First-principles data

cyclo[CH(CH2CH3)CH2CH2CH2CH2CH2] adsorbed on Ru(10-15) by detailed balance with unit sticking on r2SCAN+rVV10//rev-vdW-DF2 (remark: the same calculation in rev-vdW-DF2 missed its lab check on binding energies) => log10 of the desorption rate constant in s⁻¹ at 200 °C 1.2, log10 of the desorption rate constant in s⁻¹ at 300 °C 4.0, log10 of the desorption rate constant in s⁻¹ at 400 °C 5.9
Mg/Hf co-doped zinc-blende Al0.67Sc0.33N (8.33% Mg and 8.33% Hf, as fractions of cation sites), σ = 0, single SQS configuration, Al24Sc16Hf4Mg4N48 by DFT (LDA) (remark: not checked against measurements) => lattice parameter a 4.568 Å
amorphous mixed oxide of indium, gallium and zinc in the atomic proportions 2:3:1, Ga atom (bonded to 4 O; 3.59 Å from the defect) at interstitial H (charge -1; as H on metal; nearest metals Zn at 1.6 Å, Ga at 1.9 Å, Zn at 2.3 Å, Ga at 2.8 Å and Ga at 3.0 Å) by LAK on r2SCAN geometries (remark: such values missed their lab check; a learned potential made the glass; usually not the lowest form at this charge) => ⁷¹Ga quadrupole coupling constant (C_Q) 19.5 MHz
a-Al2O3 slab with 7.2 surface OH per nm², reaction O-H* + MoCl5 → O-MoCl4* + HCl at a full inhibitor layer of CF3C2H4SH (bound by CF3C2H4SH + OH* → C3H4SF3* + H2O; 2.7 per nm²), less one molecule per cell,, supercell area 1.11 nm², p_gas = 10 Pa by transition-state theory on HSE06-D3(BJ)//r2SCAN+rVV10 (remark: not checked against measurements; an unconfirmed saddle; its electronic state is in doubt; one patch of a glass that a learned potential made; the slab has a lower form; with estimated vibrations) => common logarithm of the forward reaction rate coefficient (per second, from the adsorbed state) at 400 °C 1.3
XeF2 adsorbed on hydroxylated m-HfO2(-111), 2.3 terminal + 2.3 bridging OH nm⁻², molecular adsorption, coverage 0.76 nm⁻² by r2SCAN+rVV10 (remark: at best metastable, as a reacted form is lower in r2SCAN+rVV10) => net Bader charge of the adsorbate 0.00 e, vacuum-level change caused by the adsorbate -0.19 eV
InGaZnO4 (space group P2/m), interstitial Ga, with its cations ordered, net spin 1 μB at charge +2 and 0 μB at charge +1, in a metastable form at charge +1 by HISS (remark: one charge is never the lowest (negative U); the same atoms are lower as another defect) => total mass-weighted distortion ΔQ (+2/+1) 1.89 amu^½ Å, peak atomic displacement for the +2/+1 charge-state pair 0.15 Å
alpha-quartz GeO2 (space group P3121), Al on Ge's site, in its lowest form at each charge by DD-r2SCAN (remark: the supercell may bias an open shell's anisotropy; not checked against measurements) => slope of the defect formation energy versus biaxial strain in the (001) plane (tensile positive) for charge state 0 -20 meV/%, rate of change of the formation energy with uniaxial-stress tensile strain along [100], q = 0, lowest value over orientations -16 meV/%, strain sensitivity of the defect formation energy under [100] uniaxial tensile stress, signed maximum over orientations (q = 0) 5 meV/%
Al-doped SiGe (F-43m, 3.7×10²⁰ cm⁻³, 1.56% of Ge sites substituted), ordered alloy, neutral dopants in a periodic supercell, undoped r2SCAN lattice parameters by DFT (r2SCAN) (remark: not checked against measurements) => Δ(E_VBM − E_F) on switching on spin-orbit coupling for the pristine host in the rigid-band approximation (RBA) at the same p-type carrier density 0.053 eV
interstitial N at the metastable form of the Σ5 (310)[001] symmetric tilt grain boundary in θ-CuAl2, area per solute atom of 0.91 nm² by DFT-PBEsol (remark: not checked against measurements; a lower structure may exist) => Rice-Wang strengthening energy per solute atom (positive = strengthening, negative = embrittling), solute in its most stable site on either fracture surface -0.07 eV
gas-phase dissociative electron attachment e⁻ + GeCl4(NMe3) → GeCl4⁻ + NMe3 by B2GP-PLYP-D3(BJ)//ωB97X-D3(BJ) (remark: not checked against measurements) => E_th (thermochemical, 0 K) -1.55 eV
an O vacancy holding one H in amorphous Ga-Zn oxide (Ga:Zn = 1:1), charge +1, with H bonded to Ga at 1.65 Å, Zn at 1.78 Å, and 2.78 Å from the nearest O by DFT (r2SCAN) (remark: a learned potential made the glass; this method's wavenumbers just missed their lab check) => maximum harmonic vibrational wavenumber of H 1600 cm^-1, net atomic charge of H from Bader analysis -0.44 e
gas-phase reaction C6H5NH2 + Si(CH3)(OSiH3)3 → CH4 + Si(OSiH3)3(NHC6H5), second reactant: a molecular model of a methyl; surface modeled: a low-k organosilicate by ωB97X-D3(BJ) => reacting H-N bond length in reactant 1 1.01 Å, Mayer bond index for the H-N bond that reacts in the first reactant 0.98, bond distance d(Si–C) (reactant 2, reacting bond) 1.84 Å, Mayer's bond order for the reacting silicon-carbon bond in the second-listed reactant 1.22, Hirshfeld partial charge on Si at the reaction site of the second reactant 0.57 e
Ag grown pseudomorphically on Nb(100), coverage of 1 monolayer by r2SCAN+rVV10 => surface work function 4.35 eV, d_min(first layer–Nb_sub) 2.91 Å, QTAIM (Bader) charge per atom of the first layer -0.47 e, absolute Hirshfeld spin moment per atom of the top layer 0.00 μB, top-layer d-band centroid relative to the Fermi energy -4.57 eV
epsilon-ZrH2, geometry optimized at the r²SCAN level by LAK => ρ₀λ product along a (constant mean free path approximation) 19.6 ×10⁻¹⁶ Ω m², resistivity–mean free path product for transport along c, constant-λ approximation 18.3 ×10⁻¹⁶ Ω m², product of bulk resistivity and electron mean free path ρ_0λ (constant λ, conductivity averaged over directions) 19.1 ×10⁻¹⁶ Ω m²
the gas-phase dissociative ionization e⁻ + PCl2(OEt) → PCl2⁺ + OEt + 2 e⁻ by ωB97M-V//ωB97X-D3(BJ) (remark: not checked against measurements; a structure keeps a stray imaginary mode) => E_th (thermochemical, 0 K) 12.24 eV
Al7BN8 (space group Cm), Hf(Al) center, chemically ordered alloy, 4b site, 4 N neighbors, mean bond length 1.90 Å by DD-RSH-CAM => shortest Hf–N bond length, q = +1 1.99 Å, off-centre displacement of the Hf atom at charge +1 0.10 Å, shortest Hf–N bond length, q = 0 2.04 Å, off-centre displacement of the Hf atom at charge 0 0.14 Å, shortest Hf–N bond length, q = -1 2.06 Å, off-centre displacement of the Hf atom at charge -1 0.16 Å